First-principles data

Q: What does DFT (PBE) give for a Mg_Sb center (site 4 of 4) in a sheet of Sb₄AsTe₄Br (25% Mg) (remark: doubtful)?
A: The work function is 5.0 eV.

Q: What does r2SCAN meta-GGA give for a N_O center (site 5 of 5) in SiO₂ in #5 (4.17% N)?
A: The unit-cell edge length a is 6.853 Å, the b lattice parameter is 7.609 Å, the c-axis lattice parameter is 6.805 Å, the average distance from the impurity site to the 2 nearest atoms is 1.678 Å and the relative variation of the volume per atom is 0.780 %.

Task: estimate the HSE06@PBE result for GeSiO₄ in #7.
Answer: calculated smallest valence-to-conduction band gap at the same k-point 5.984 eV

Q: What does DFT-LDA give for TiN(110) (7.5 Å film)?
A: The average DOS within approximately ±0.2 eV of the Fermi level is 0.524 states/eV per atom.

Q: What does DFT (PBEsol) give for Sr₄BaO₅ in #71 (remark: doubtful)?
A: The direction-averaged hole mass mh (harmonic mean) is 0.879 mₑ.

Q: What does DFT-LDA give for NiTiGeSi in #31 (remark: doubtful: it includes the strain energy of another functional's geometry)?
A: The formation energy per atom is -0.5 eV per atom.

Q: What does DFT (PBE) give for NaKTe in #216?
A: The mean clamped-ion dielectric constant is 3.915, the direction-averaged n(0) is 1.979 and the ne − no is 0.000.

Task: estimate the r2SCAN meta-GGA result for clinopyroxene MgGeO₃(001) in #15 (10.2 Å film) (remark: doubtful: it includes the strain energy of another functional's geometry).
Answer: γ_surf 1.3 J/m²

Q: What does DFT (PBEsol) give for SnCu₃(0001) in #194 (6.4 Å film)?
A: The calculated band gap is 0.0 eV.
Experiment gives bulk SnCu3 (phase not stated) a band gap of 0 eV (a metal, no gap).

Q: What does DFT (PBE) give for Ta₂RhAlO₈ in #44 (remark: doubtful)?
A: The direction-averaged hole mass mh (harmonic mean) is 1.549 mₑ.

Q: What does DFT (PBEsol) give for chalcopyrite InCuTe₂(110) (4.4 Å film)?
A: The EA is 3.9 eV.

Task: estimate the r2SCAN meta-GGA result for the (010) surface of ZrHfO4 in Pmmn (5.3 Å film).
Answer: γ_surf 2.0 J/m²